Simulation summary

Formula  Space group  Case  Method  Remark  Result
4H-SiC  P63mc  Be on C's site, on the 2a site with 4 Si neighbours at a mean 1.89 Å, with the pure elements as reservoirs  DFT-HSE06  not checked against measurements  formation energy with Fermi level in mid gap 5.83 eV; most stable charge with Fermi level in mid gap 0.00 e; formation energy with Fermi level at valence band top (charge +4) 1.99 eV; formation energy with Fermi level at valence band top (charge +3) 2.74 eV; formation energy with Fermi level at valence band top (charge +2) 3.60 eV; formation energy with Fermi level at valence band top (charge 0) 5.83 eV
tetragonal ZrO$_{2}$  -  C interstitial (C$_{\mathrm{i}}$), each chemical potential set to the energy per atom of the pure element  r²SCAN with HSE06 band edges  a lower state may be missing; not checked against measurements  formation energy with Fermi level in mid gap 3.04 eV; most stable charge with Fermi level in mid gap 4 e